harmonic transition-state theory on optB88-vdW//rev-vdW-DF2 gives the reaction (CH3)2NNH2* → N(CH3)2* + NH2* on Mo(110) precovered with 2.7 CH2CHCH2 per nm² (1.12 nm² cell) (remark: the same calculation in rev-vdW-DF2 missed its lab check on clean surfaces' barriers; the layer rearranges into a higher form than its reference, and a lower one may exist; any barrier to entering the layer is left out; may be too fast, as any rise to the separated fragments isn't counted) a log10 of the reaction probability per collision from the gas (300 °C, if the layer doesn't block it) of 0.0. harmonic transition-state theory on r2SCAN+rVV10//rev-vdW-DF2 predicts that the reaction Ru(Me-amd)2(CO)2* → Ru(CH3NC(CH3)NCH2)(Me-amd)(CO)2* + H* on Ru(0001) precovered with 5.0 CH3 per nm² (1.59 nm² cell, Me-amd: N,N'-dimethylacetamidinate) (remark: the same calculation in rev-vdW-DF2 missed its lab check on clean surfaces' barriers; any barrier to entering the layer is left out; may be too fast, as any rise to the separated fragments isn't counted) has a log10 of the reaction probability per collision from the gas (300 °C, if the layer doesn't block it) of 0.0.